Calculated properties

tetragonal W2MoGa2 in P4/mbm by PET-OMAD-S (machine-learned potential) → bulk modulus 228 GPa
NiPtO4 in P-3m1, -3% uniaxial strain along [0001] by TM (remark: doubtful: the gap is so narrow that the bands may be inverted) → hole mass (harmonic mean over directions) 2.273 m_e